DFT results

Formula & System & Functional & Remark & Result \\
\hline
non-crystalline InGaZnO₄ & O atom (bonded to 2 In and 2 Ga at 1.89 to 2.31 Å), pristine, quenched model 2 & r²SCAN & such values missed their lab check; a learned potential made the glass & quadrupole coupling C_Q of ¹⁷O -2.36 MHz; field-gradient asymmetry η 0.52 \\
amorphous SiO₂ surface with an OH density of 4.1 nm⁻² & etch step (*O)2SiF2 + HF(g) → (*O)SiF3 + *OH (HF breaking the Si-O back bond, with a neighbouring group of the surface as the proton's relay; once the site has reacted with 1 HF), starting geometry around one Si atom: Si-F bonds of 1.57 and 1.57 Å, Si-O bonds of 1.61 and 1.61 Å, in a cell of 1.45 nm² & r²SCAN+rVV10 & one patch of a glass that a learned potential made; one site of one small amorphous model; the surface is metastable, as it has a lower form & Bader charge of the reacting Si atom at the transition state 3.38 e; Bader charge of the reacting F atom at the transition state -0.88 e \\